Simulation summary

PBEsol gives Mg$_{4}$ZnNi$_{3}$O$_{8}$ [P$\bar{6}$m2, #187] (remark: doubtful: the cell and its end members may not have kept one structure) a mixing energy relative to MgZnO$_{2}$ and MgNiO$_{2}$ in the P3m1 structure of 23.77 meV/atom.